Computed values

At the r²SCAN-D4//ωB97X-D3(BJ) level, an intermediate of the gas-phase ligand exchange Nb(N(CH3)2)5 + AlH3 → NbH(N(CH3)2)4 + AlH2(N(CH3)2) (spin multiplicity 1, containing both the breaking and the forming bonds) (remark: not checked against measurements) shows a ΔH_298 with respect to the isolated reactants of -153.9 kJ mol⁻¹.
According to ωB97M-V//ωB97X-D3(BJ), an intermediate complex in the gas-phase oxidative addition reaction of RhCl(CO) with Si2H6 yielding Rh(SiH3)2Cl(CO) (S = 1, with both the original and the newly formed bonds) (remark: not checked against measurements) has a ΔH_298 with respect to the isolated reactants of -75.3 kJ mol⁻¹.
At the PW6B95-D3(BJ)//ωB97X-D3(BJ) level, the reactant complex of the gas-phase reaction HfCpCl3 + Si(OH)(CH3)(OSiH3)2 → Hf(OSi(CH3)(OSiH3)2)Cl3 + CpH (singlet; second reactant: a molecular model of a silanol beside a methyl; surface modeled: a low-k organosilicate) (remark: not checked against measurements) shows a ΔH_298 with respect to the isolated reactants of -67.3 kJ mol⁻¹.
According to ωB97M-V//ωB97X-D3(BJ), an intermediate of the gas-phase reaction Al(CH3CH(CH3)O)(CH3)2 + HOSiH2OSiH2OH → Al(OSiH2OSiH2OH)(CH3CH(CH3)O)(CH3) + CH4 (singlet, whose only reacting bonds are the old H-O and the new Al-O and the new H-C; path: direct proton transfer from the second OH; second reactant: a molecular model of a pair of neighbouring silanols; surface modeled: silica) (remark: not checked against measurements) has a ΔH_298 with respect to the isolated reactants of -237.6 kJ mol⁻¹.
At the PBE0-D3(BJ)//ωB97X-D3(BJ) level, the gas-phase AlH(CH3)2 + SiCl4 ligand-exchange product complex before dissociation into AlH(CH3)Cl and SiCl3CH3 (spin-zero state) (remark: not checked against measurements) shows a ΔH_298 with respect to the isolated reactants of -133.4 kJ mol⁻¹.
According to ωB97M-V//ωB97X-D3(BJ), the pre-reactive complex for gas-phase ligand exchange between MoCl4 and SiH2Cl2 to form MoHCl3 and SiHCl3 (triplet electronic state) (remark: not checked against measurements) has a ΔH_298 with respect to the isolated reactants of -16.9 kJ mol⁻¹.
At the PW6B95-D3(BJ)//ωB97X-D3(BJ) level, the reactant complex of the gas-phase reaction HfCpCl3 + cyclo[NHSiH2NHSiH2] → Hf(NHSiH2NHSiH2(cyclo[CHCHCHCHCH]))Cl3 (singlet; second reactant: a molecular model of a silazane ring of two Si; surface modeled: silicon nitride) (remark: not checked against measurements; a structure keeps a stray imaginary mode) shows a ΔH_298 with respect to the isolated reactants of -65.2 kJ mol⁻¹.
At the ωB97M-V//ωB97X-D3(BJ) level, the reactant complex of the gas-phase reaction Al(CH3CH(CH3)O)(CH3)2 + cyclo[NHSiH2NHSiH2] → Al(cyclo[NSiH2NHSiH2])(CH3)2 + CH3CH(CH3)OH (singlet; second reactant: a molecular model of a silazane ring of two Si; surface modeled: silicon nitride) (remark: not checked against measurements; a structure keeps a stray imaginary mode) shows a ΔH_298 with respect to the isolated reactants of -93.4 kJ mol⁻¹.